Calculated properties

At the r2SCAN+rVV10 level, SiH2(NEt2)2 adsorbed on TiN(111), with a full layer of O in the places of the next N, and H on one O in three (coverage 0.62 per nm², reacted: SiC8H24N2 (with H2 from the surface, on O)) (remark: not checked against measurements; an idealized termination; other products may be lower) shows a reaction energy for chemisorption from the gas, with reaction at the surface (negative = exothermic) of -2.16 eV.
At the LAK on r2SCAN geometries level, an In atom (bonded to 6 O at 2.10 to 2.31 Å) in non-crystalline In-Ga oxide of metal composition In:Ga = 3:1 (defect-free, melt-quenched sample 1) (remark: such values missed their lab check, which had only other elements; a learned potential made the glass) shows a ¹¹⁵In nuclear quadrupole coupling constant (C_Q) of -173 MHz.
At the scalar-relativistic MP2 level, an isolated system of one neutral xenon atom and one neutral hafnium atom (vs. Ecm, classical scattering on the repulsive part of V(r), lowest state found) (remark: not checked against measurements) shows a transport cross section at 100 eV of 6.02 Å² and a transport cross section at 300 eV of 3.77 Å².
At the DFT (r2SCAN) level, an added fluorine atom in amorphous TiN (averaged over structural models) (remark: not checked against measurements; a cell of the glass isn't fully settled; a most stable site has a host atom moved to another place, and a lower one may have been missed; a learned potential made the glass) shows a zero-point correction to the solution energy at the most stable site (from F2 gas) of 0.02 eV and a zero-point correction to the activation energy of diffusion of 0.01 eV.
According to HISS, the N_O defect in a-In-Ga-Zn-O with a cation ratio of In:Ga:Zn = 2:1:2 (mean over sites, EF = Ec, versus ½N2 and ½O2) (remark: a learned potential made the glass; not checked against measurements, and a related check on crystals missed; a single hole may be bound too weakly) has a formation energy of the defect in the 0 charge state of 4.84 eV.
At the r2SCAN+rVV10 level, the etch step (*Si)2(*SiH)SiH + Cl2(g) → (*Si)(*SiH)SiHCl + *SiCl (Cl2 breaking the Si-Si back bond) on Si(100)-(2×1):H with one H on each dimer atom (surface unit cell of 1.18 nm²) shows a zero-point correction to the adsorption energy before reaction of 0.01 eV.
At the PBEsol on r2SCAN+rVV10 geometries level, a vacuum-separated ZrO2 (-111) slab containing 5 cation layers and constructed from the monoclinic structure (space group P21/c) (2 F in place of one O, substitution density 4 per 44 Å² on each surface) (remark: not checked against measurements) shows a surface energy (mean of both faces, relative to the crystal and free HF and H2O at 0 K) of -0.99 J/m2, a formation energy relative to bulk monoclinic P21/c and gas-phase HF and H2O at 0 K of -275.5 meV per cation, an oxygen-to-fluorine substitution energy of the bare film per O replaced by 2 F (reactant HF, byproduct H2O, negative if favorable) of -1.438 eV and a magnitude of the vacuum-level offset between the two faces of 0.00 eV.
According to hybrid DFT (HSE06), Li2AgPb in F-43m, #216 (crystal structure from r2SCAN) has a ρ₀ × λ, isotropic constant electron mean free path of 12.8 ×10⁻¹⁶ Ω m².
At the hybrid DFT (HSE06) level, F on O's site in amorphous In-Ga-Zn oxide (In:Ga:Zn = 5:1:3) (at an O site originally bonded to Ga at 1.85 Å, Zn at 1.94 Å, Zn at 1.95 Å) (remark: a learned potential made the glass; not checked against measurements; one site in one model) shows a ΔE for filling V_O with ½F2 (q = 0 → +1, EF = E_CBM, negative if favorable) of -4.52 eV and a ΔE for filling V_O with ½F2 (q = +2 → +1, EF = E_CBM, negative if favorable) of -4.27 eV.
At the DFT (r2SCAN) level, the C atom occupying a grain-boundary interstice in hcp Ru, asymmetric 64° boundary, (8 -9 1 12)/(3 2 -5 -18) (106 sites prescreened with a machine-learned potential, this one at rank 9 from the most stable, 0.8 solute atoms per square nanometre) shows a shortest C–Ru interatomic distance of 1.97 Å, a Bader charge on the carbon solute of -0.79 e and a Voronoi volume of the C solute of 10.4 Å³.
According to TASK on r2SCAN geometries, the P63mc phase of ZnO incorporating 1.2×10²¹ La atoms per cm³ in place of 2.78% of its Zn atoms (periodic dopants in the neutral charge state, lattice vectors of the r2SCAN-relaxed undoped host, spin-orbit effects omitted) (remark: not checked against measurements) has an EF relative to the CB edge (undoped host, rigid bands, equal number of added electrons) of 1.139 eV and a D(EF) for rigid bands of the pure host at matched electron density of 2e+21 per eV per cm³.
According to ωB97M-V//ωB97X-D3(BJ), the gas-phase dissociative electron attachment e⁻ + IrMeCl2 → IrCl2 + CH3⁻ (remark: not checked against measurements) has a thermochemical threshold at 0 K of 2.19 eV.
According to transition-state theory on rev-vdW-DF2//r2SCAN+rVV10 (no better than guessing on published processes), the initial uptake of HfCl4 after the inhibitor 3-hexyne (100 Pa; a layer with a one-molecule gap in each cell wherever it stays) on Cu(111) (bare) versus the hydroxylated monoclinic ZrO2(-111) surface (4.5 bridging OH groups per nm²) (at 10 Pa precursor) (remark: this method missed its lab check on sticking probabilities; first steps on ideal surfaces, not a film's selectivity; the limits are for a further step that takes 1 s or no time; this approach missed its lab check on selectivity; uptake on ZrO2 is rough) has a lower bound on the orders of magnitude by which uptake is faster on Cu(111) than on ZrO2 at 150 °C of -8.8, a lower bound on the orders of magnitude by which uptake is faster on Cu(111) than on ZrO2 at 350 °C of -11.1, an upper limit of log10 of the uptake rate on Cu(111) over that on ZrO2 at 150 °C of 0.0 and an upper limit of log10 of the uptake rate on Cu(111) over that on ZrO2 at 350 °C of -0.1.
At the a mean-field microkinetic model on RPBE//rev-vdW-DF2 (worse than guessing on published processes) level, MoI4 + NH3 + H2 thermal ALD of Mo on an Mo(110) substrate, reactants dosed in the order listed (doses: 10 Pa for 2 s then 100 Pa for 10 s then 100 Pa for 10 s, with 5 s purges) (remark: this model missed its lab check; no growth of Mo; that may be false, as this functional puts deposition too far uphill) shows a net Mo deposition per ALD cycle at 100 °C of 0.0058 atoms/nm².
At the DFT (r2SCAN) level, an O atom (bonded to 1 In, 2 Ga and 1 Zn; 3.10 Å from the defect) at an O vacancy (charge 0; the missing O was bonded to 2 In and 1 Ga; nearest metals In at 1.5 Å, In at 1.6 Å, Ga at 2.9 Å, Ga at 3.1 Å and In at 3.4 Å) in amorphous oxide with a metal composition of In:Ga:Zn = 3:1:2 (remark: not checked against measurements; a learned potential made the glass; it may ionize in a larger cell; includes a lasting rearrangement of the glass; with the core hole its sign may differ) shows an O 1s BE shift (initial state only) vs. mean O BE of the defect-free film of 0.22 eV and an initial-state O 1s core-level binding energy shift relative to the same atom in the defect-free structure of -0.02 eV.
According to transition-state theory on r2SCAN+rVV10 with RPBE's prefactor, a single H adatom on Ni(100) (remark: this method missed its lab check on barriers; only a scale, as the barrier is under 3 kT) has a Γ_hop per path in the easiest direction at 100 °C of 1.5e+11 s⁻¹, a Γ_hop per path in the easiest direction at 250 °C of 4.5e+11 s⁻¹ and a Γ_hop per path in the easiest direction at 400 °C of 7.9e+11 s⁻¹.
At the BEEF-vdW on rescaled rev-vdW-DF2 geometries level, Pt in place of one Rh atom 4.3 Å below the Rh(111) surface (remark: the same calculation in rev-vdW-DF2 missed its lab check on pure metals) shows a substitutional formation energy E_form (Pt supplied by solid platinum, Rh removed to solid rhodium) of -0.05 eV.
According to one-shot HSE06 on r2SCAN+rVV10 orbitals and geometries, a free-standing (100) film of 6 cation layers cut from rutile (P42/mnm) TiO2 (2×2 cell, with 8 H2O taken up on each face per 54 Å² cell) (remark: not checked against measurements; some molecules are loosely bound and turn easily; sensitive to the arrangement of H; one-shot gaps come out too wide in this compound; the k-mesh can miss a band edge) has an average bulk-based EA of the two surfaces of 3.08 eV.
According to transition-state theory on rev-vdW-DF2//r2SCAN+rVV10, the ligand transfer O* + SO2Cl2 → O-SO2Cl* + Cl*, which hands Cl to a top Hf atom (originally bonded to 6 O) on bare monoclinic HfO2(-111) (1.31 nm² cell) (remark: not checked against measurements; the barrier may be largely the molecule's release from another site; the ligand ends on another atom) has a lg(r/s⁻¹) per free surface site at 150 °C, starting from the gas at a pressure of 1 Torr of 4.5, a lg(r/s⁻¹) per free surface site at 250 °C, starting from the gas at a pressure of 1 Torr of 3.7, a lg(r/s⁻¹) per free surface site at 350 °C, starting from the gas at a pressure of 1 Torr of 3.2, a lg(k/s⁻¹) at 150 °C, reactant already adsorbed of 8.4, a lg(k/s⁻¹) at 250 °C, reactant already adsorbed of 9.1 and a lg(k/s⁻¹) at 350 °C, reactant already adsorbed of 9.6.
At the LAK on r2SCAN geometries level, an O atom (bonded to 4 Zn at 1.96 to 2.09 Å) in amorphous Ga-Zn oxide (Ga:Zn = 1:1) (defect-free, quenched sample 2) (remark: such values missed their lab check; a learned potential made the glass) shows a ¹⁷O NMR quadrupolar coupling parameter C_Q of 0.97 MHz.
According to DFT (r2SCAN), an interstitial K impurity in hydrogenated silicon nitride dielectric (amorphous SiN:H, [H] = 20 at.%) (q = +1 e, averaged over the simulation cells) (remark: not checked against measurements; the glass is a bond-switching model; the guest binds to a flaw of the glass in some cells) has an overall barrier to travel 10 Å from the most stable position of 2.01 eV.
According to ωB97M-V//r2SCAN+rVV10, the reaction Ga(DME)* + 3 F* → Ga vacancy + GaF3(DME)(g) (DME = 1,2-dimethoxyethane) at a top Ga atom (originally bonded to 3 F and 2 O) on fluorinated β-Ga2O3(010), θ(F) = 11.6 nm⁻² (surface unit cell of 1.37 nm²) (remark: not checked against measurements; the surface is metastable, as it has a lower form) has an etch product desorption energy of 5.59 eV.
At the hybrid DFT (HSE06) level, interstitial O in loosely packed, low-density amorphous InGaZnO4 (4.75 g/cm³) (peroxide site, bond lengths at q = 0: O(1)–Zn 1.92 Å, O(1)–In 2.20 Å, O(2)–In 2.14 and 2.31 Å) (remark: a learned potential made the glass; not checked against measurements, and a related check on crystals missed; a single hole may be bound too weakly; one site in one model; includes a lasting rearrangement of the glass) shows an effective two-electron correlation energy (U_eff) of -0.93 eV.
At the RPBE//rev-vdW-DF2 level, the reaction CuCl* → Cu* + Cl* on Al-terminated θ-CuAl2(001) precovered with 4.1 CH3 per nm² (1.46 nm² surface supercell) (remark: the surface itself rearranges; an adsorbed atom has sunk below the surface; no saddle, as the path falls straight to the products) shows an energy at the proposed path's maximum minus that of the non-interacting adsorbed products of 0.70 eV.